DFT results

revPBE run on B1 NbC finished: Fermi-level density of states = 0.382 states/eV per atom, average electron speed at the Fermi level = 7.906 10⁵ m/s
DFT-PBEsol run on WSn₃S₇Se [P3m1] finished: DOS within ~0.4 eV of EF = 0.205 states/eV per atom
PET-MAD-S 1.6 (machine-learned potential) run on ScTaP₂ [P6̄m2], P6̄m2 site ordering, fraction of unlike pairs = 5% finished: modulus of rigidity (Hill average) = 79.33 GPa, isotropic Young's modulus in the Voigt–Reuss–Hill (VRH) scheme = 197.7 GPa, stiffness matrix element C11 = 209.7 GPa, stiffness matrix element C12 = 81.41 GPa, stiffness matrix element C13 = 89.35 GPa, stiffness matrix element C33 = 232.2 GPa
GW (G₀W₀@PBE) run on ZrGeO₄ [Cmmm], pressurized to 6 GPa finished: calculated bandgap = 3.0 eV